DFT results

ZnF$_{2}$(a) → ZnF(a) + F(a) on the Pt(111) facet by rev-vdW-DF2 => Zn-F distance in the transition state (breaking bond) 3.70 Å, magnitude of the transition state's imaginary frequency (rigid slab) 37 cm-1, net Bader charge on the adsorbate in the transition state -0.27 e, zero-point correction to the forward barrier 0.00 eV